Compound  System  Theory  Remark  Result
gaseous imidazole  -  binary-encounter-Bethe (BEB) theory on G0W0 levels//ωB97X-D3(BJ)  not checked against measurements  total cross section for ionization by electron impact at 10 eV 0.166 Å²; total cross section for ionization by electron impact at 12 eV 0.798 Å²; total cross section for ionization by electron impact at 15 eV 1.83 Å²; total cross section for ionization by electron impact at 20 eV 3.98 Å²; total cross section for ionization by electron impact at 30 eV 7.35 Å²; total cross section for ionization by electron impact at 50 eV 10.3 Å²
gaseous IrF2(NH2)  name: amidodifluoroiridium  binary-encounter-Bethe (BEB) theory on Hartree-Fock orbitals with an ωB97M-V threshold  not checked against measurements  total cross section for ionization by electron impact at 10 eV 0.0745 Å²
gaseous AlH2(nBu)  name: butyldihydridoaluminium  binary-encounter-Bethe (BEB) theory on G0W0 levels//ωB97X-D3(BJ)  not checked against measurements  total cross section for ionization by electron impact at 10 eV 0.0220 Å²; total cross section for ionization by electron impact at 12 eV 0.536 Å²; total cross section for ionization by electron impact at 15 eV 2.42 Å²; total cross section for ionization by electron impact at 20 eV 6.27 Å²; total cross section for ionization by electron impact at 30 eV 11.5 Å²; total cross section for ionization by electron impact at 50 eV 15.3 Å²
gaseous FeI2(CO)2  name: dicarbonyldiiodoiron  binary-encounter-Bethe (BEB) theory on Hartree-Fock orbitals with an ωB97M-V threshold  not checked against measurements; its ionization threshold is unsure; a ground state's spin is unsure  total cross section for ionization by electron impact at 10 eV 0.132 Å²
gaseous Se(OH)  name: hydroxoselenium  binary-encounter-Bethe (BEB) theory on G0W0 levels//ωB97X-D3(BJ)  not checked against measurements  total cross section for ionization by electron impact at 10 eV 0.123 Å²; total cross section for ionization by electron impact at 12 eV 0.658 Å²; total cross section for ionization by electron impact at 15 eV 1.47 Å²; total cross section for ionization by electron impact at 20 eV 2.83 Å²; total cross section for ionization by electron impact at 30 eV 4.65 Å²; total cross section for ionization by electron impact at 50 eV 6.03 Å²